First-principles data

With PET-OMAD-S (machine-learned potential), we obtain for TiSnS4 (Imma) a formation energy from the elements of -0.84 eV/atom.
With DFT (PBEsol), we obtain for InGaPBi (Pmm2) a formation energy from the elements of -0.02 eV/atom.
With DFT (PBEsol), we obtain for HfNbN2 (P-6m2) a formation energy from the elements of -1.57 eV/atom.
Calculations on ordered As2Se0.5S0.5 (P3m1) with rev-vdW-DF2 yield a formation energy from the elements of -0.06 eV/atom.
With PBE+U, we obtain for Cs2KNi3F9 (P63/mmc) a formation energy from the elements of -2.62 eV/atom.
With DFT (PBEsol), we obtain for Ni2Ge (P63/mmc) a formation energy from the elements of -0.30 eV/atom. In experiments on Ni2Ge (Pnma), the formation enthalpy is -111 kJ/mol.
With DFT (PBE), we obtain for ordered Sn0.25Si0.75O2 (R3m) (remark: doubtful: it includes the strain energy of another functional's geometry) a formation energy from the elements of -2.35 eV/atom.
With PBE+D3, we obtain for AlBNP (P-6m2) a formation energy from the elements of -0.50 eV/atom.
With DFT (PBEsol), we obtain for Ce2Li3Ag (R-3m) a formation energy from the elements of 0.16 eV/atom.
Calculations on CaSi2 (Fm-3m) with SevenNet-0 (machine-learned potential) yield a formation energy from the elements of 0.57 eV/atom. In experiments on CaSi2 (C12, R-3m), the formation enthalpy is -151 kJ/mol (298 K).
Calculations on HfAgSn (P-62m) with DFT (PBEsol) yield a formation energy from the elements of -0.16 eV/atom.
Calculations on HgSiCS (P3m1) with RPBE yield a formation energy from the elements of 0.26 eV/atom.